DFT results

[DFT-PBE] cubic HfO2 (Fm-3m): density = 10.65 g/cm³, mean distance to the nearest neighbour = 2.201 Å, lattice constant a = 5.083 Å, shortest distance from Hf to another atom = 2.201 Å; vs observed: density = 10.43 g/cm³ (cubic), a = 5.12 Å (fluorite)
[DFT-PBEsol] orthorhombic Fe3IrPt3Ni5 intermetallic (Pmmm, orthorhombic): density = 13.93 g/cm³, mean distance to the nearest neighbour = 2.518 Å, lattice constant a = 3.716 Å, lattice constant b = 3.722 Å, lattice constant c = 10.67 Å, mean distance from the Ir site to its 12 nearest neighbours = 2.684 Å
[DFT-PBE] trigonal MgSiAs2 (P3m1, trigonal): density = 3.388 g/cm³, mean distance to the nearest neighbour = 2.405 Å, lattice constant a = 4.081 Å, lattice constant c = 6.871 Å, mean distance from the As site to its first shell of neighbours = 2.486 Å
[PBE+D3(BJ)] monoclinic BiSbS3 (Cm, monoclinic): density = 5.764 g/cm³, mean distance to the nearest neighbour = 2.700 Å, lattice constant a = 6.850 Å, lattice constant b = 11.86 Å, lattice constant c = 9.368 Å, β of the conventional cell = 104.1 °